FeZn5 in Cm was studied in r²SCAN, where its states at the Fermi level equals 0.37 per eV per atom.

RbThBS4 in P21/m was studied in r²SCAN + SOC, where its valence spin splitting equals 0.00 meV, its valence spin splitting coefficient α equals 0.00 eV Å, its conduction spin splitting equals 0.00 meV and its conduction spin splitting coefficient α equals 0.00 eV Å.

Within HSE, KTlCdGeTe4 in I222 is found to have a calculated least direct gap of 1.65 eV, a calculated band gap with spin-orbit coupling of 1.28 eV and a calculated least direct gap with spin-orbit coupling of 1.41 eV.

Fe3GeC in Cmcm was studied in r²SCAN, where its states at the Fermi level per eV per atom of its element (Fe 3d) equals 0.46, its states at the Fermi level per eV per atom of its element (Ge 4s) equals 0.025, its states at the Fermi level per eV per atom of its element (Ge 4p) equals 0.099 and its states at the Fermi level per eV per atom of its element (C 2p) equals 0.23.

Y3Pd5Al in Imma was studied in r²SCAN, where its nearest neighbours (Pd–Al) equals 2.47 Å and its nearest neighbours (Y–Pd) equals 2.85 Å.

Within r²SCAN, Sr4Ca3Sn3N2 in Cmmm is found to have a volume of 27.1 Å³ per atom.

La2IrIn8 in P4/mmm was studied in r²SCAN, where its elastic constant (C11) equals 125 GPa, its elastic constant (C12) equals 40.1 GPa, its elastic constant (C13) equals 41.1 GPa, its elastic constant (C33) equals 113 GPa, its elastic constant (C44) equals 36.3 GPa and its elastic constant (C66) equals 36.2 GPa.

Within r²SCAN, Li2Sc2PdPtAl2 in P-4m2 is found to have a volume of 15.9 Å³ per atom.

SrAsH in P21/m was studied in r²SCAN, where its electron mass (at 7° from the normal to the ab plane) equals 0.26 m_e, its electron mass (along b) equals 0.49 m_e and its electron mass (at 7° from a) equals 0.71 m_e.

MgCd4Se5 in R3m was studied in r²SCAN+rVV10, where its mean Bader charge (Mg) equals 1.65 e, its mean Bader charge (Cd) equals 0.81 e and its mean Bader charge (Se) equals -0.98 e.

Within r²SCAN, Ti6V7 in R-3m is found to have a states at the Fermi level per eV per atom of its element (Ti 3d) of 1.66 and a states at the Fermi level per eV per atom of its element (V 3d) of 1.30.

CaMnO2 in R-3m was studied in HSE, where its sizes of the largest moments within atomic spheres (Mn) equals 4.32 μB.

Ca2RhZn2 in Immm was studied in r²SCAN, where its interband ε2 (0.5 eV) equals 47, its interband ε2 (0.75 eV) equals 32, its interband ε2 (1 eV) equals 25, its interband ε2 (1.25 eV) equals 21, its interband ε2 (1.5 eV) equals 14 and its interband ε2 (2 eV) equals 14.

Within r²SCAN, Cs4Au2Cl in Fdd2 is found to have a nearest neighbours (Cs–Cl) of 3.49 Å and a nearest neighbours (Cs–Au) of 3.59 Å.

YCoNi in P-6m2 was studied in r²SCAN, where its net moment equals 0.00 μB per atom.

Y2NiRu in Fm-3m was studied in r²SCAN (remark: metallic, and in good metals electrons carry most of the heat), where its bulk over shear modulus equals 2.06, its longitudinal sound speed equals 4.79 km/s, its transverse sound speed equals 2.60 km/s, its mean sound speed equals 2.90 km/s, its Debye temperature equals 321 K and its minimum lattice thermal conductivity equals 0.77 W/(m K).

Within r²SCAN, Er11In6Ge4 in I4/mmm is found to have an energy of formation of -0.80 eV per atom.

Within r²SCAN+rVV10, Ba2SnAs2 in P4/mbm is found to have a resistivity times mean free path along worst axis of 40.9 ×10⁻¹⁶ Ω m².

Cs2MnI4 in P21/m was studied in HSE, where its calculated least direct gap equals 4.41 eV and its calculated band gap with spin-orbit coupling equals 4.23 eV.

Pt6AuZn5 in Immm was studied in r²SCAN, where its nearest neighbours (Pt–Zn) equals 2.60 Å and its nearest neighbours (Au–Zn) equals 2.78 Å.

Within r²SCAN, Ag3Zn7Al in P3m1 is found to have an interband ε2 (0.5 eV) of 137, an interband ε2 (0.75 eV) of 82, an interband ε2 (1 eV) of 54, an interband ε2 (1.25 eV) of 41, an interband ε2 (1.5 eV) of 37 and an interband ε2 (2 eV) of 23.

Within r²SCAN+U, Yb2CoOsO6 in P-1 is found to have a nearest neighbours (Os–O) of 1.96 Å, a nearest neighbours (Co–O) of 2.03 Å and a nearest neighbours (Yb–O) of 2.24 Å.

Within r²SCAN, Ba6SrCa8 in R-3 is found to have an energy of formation of 0.05 eV per atom.

Within r²SCAN, Na2Np2VS6 in C2/m is found to have a magnetisation of 0.41 T.